1. Ti2TaWN4 (space group P3m1), +3% biaxial strain in the (0001) plane, other dimensions held: SCAN density of states within about 0.2 eV of the Fermi level 0.432 states/eV per atom
2. hexagonal PdNi3In2 (space group #187): DFT-PBE formation energy -0.07 eV per atom
3. trigonal HfSi3C4 (space group #156): PBE0@PBE theoretical smallest direct gap 2.256 eV
4. trigonal AuSbCl2I2 (space group #156), at 3 GPa: RPBE+D3 theoretical band gap 0.00 eV
5. tetragonal Ca2CdH6 (space group #139), on the lattice of Ca2HgH6: AM05 density of states within about 0.2 eV of the Fermi level 0.019 states/eV per atom
6. monoclinic Ge3Si5 (space group #8), at 8 GPa: GFN1-xTB (tight binding) volume 21.0 Å³ per atom
7. 51R-SiC, +1.5% biaxial strain in the (0001) plane, other dimensions held: DFT-PBEsol theoretical smallest direct gap 2.969 eV; vs measured: unstrained SiC (3C, F-43m): smallest direct gap = 5.8 eV (X5v-X1c critical point transition, assigned with band calculation, reflectivity)
8. corundum-type In2O3 (space group #167), +2% biaxial strain in the (0001) plane: DFT-PBE energy relative to the unstrained cell 9.031 meV/atom, mean in-plane stress, positive in tension 5.571 GPa
9. Pr2Co2Al (space group C2/c): DFT-PBE formation energy -0.23 eV per atom
10. tetragonal Ge3Sn (space group #115), +2% biaxial strain in the (100) plane, other dimensions held: DFT-PBEsol density of states within about 0.2 eV of the Fermi level 0.091 states/eV per atom
11. tetragonal Pb4C3Ge (space group #115): PET-OMat-S (machine-learned potential) volume 22.4 Å³ per atom
12. monoclinic Ga3P2As (space group #9), -3% biaxial strain in the (001) plane: DFT (LDA) theoretical smallest direct gap 1.254 eV
13. GeSi3 (space group R3m), -2.4% biaxial strain in the (0001) plane: MACE-MPA-0 (machine-learned potential) volume 20.3 Å³ per atom
14. MgHg3S3Se (space group R3m): PET-OMat-S (machine-learned potential) shear modulus (Hill average) 16.21 GPa, Young's modulus (Hill average) 43.68 GPa, elastic constant C11 72.04 GPa, elastic constant C12 39.03 GPa, elastic constant C13 32.60 GPa, elastic constant C33 77.07 GPa
15. rhombohedral Li8PbO6 (space group #148), +0.8% uniaxial strain along [0001]: WC theoretical smallest direct gap 2.595 eV
16. trigonal WVS2Se2 (space group #156): DFT-PBEsol density of states within about 0.2 eV of the Fermi level 0.432 states/eV per atom, spin polarisation near the Fermi level -21.61 %, largest spin moment on one atom 0.404 μB